| Crystal | Space group | Case | Method | Calculated ε(lowest unoccupied) − ε(highest occupied) [eV] |
|---|---|---|---|---|
| stannite ZnCu₂GeSe₄ | I4̄2m | tin dopant on a copper site (Sn_Cu), 1/8 substitution | HSE06 | 0.000 |